- AlN, O_N–Ge_Al, in its lowest form at each charge: r2SCAN meta-GGA (remark: not checked against measurements) Ω_rel for q = -2 with EF at the valence-band maximum 13.3 Å3, relaxation volume in charge state -2 with the Fermi level at the conduction band minimum -0.2 Å3, strain derivative of the defect formation energy, dE_f/dε, for biaxial tension in the (001) plane, q = -2, EF at the VBM -382 meV/%, strain sensitivity of the defect formation energy under [100] uniaxial tensile stress, signed minimum over orientations (q = -2, Fermi level at VBM) -156 meV/%, upper limit over orientations of the formation energy vs. tensile strain slope, uniaxial stress along [100], charge -2, Fermi energy at the valence band edge -96 meV/%
- an O vacancy with added N near the interface of amorphous Al2O3 on amorphous InGaZnO4, 0.7 Å into the amorphous InGaZnO4 from interface 2: TASK (remark: one site in one model; one charge is only metastable; the glass itself may hold the carrier; includes a wider rearrangement of the stack; an unsure charge correction; the same calculation in HSE06 missed its lab check) (+2/+1) charge transition level above the a-InGaZnO4 VBM -0.70 eV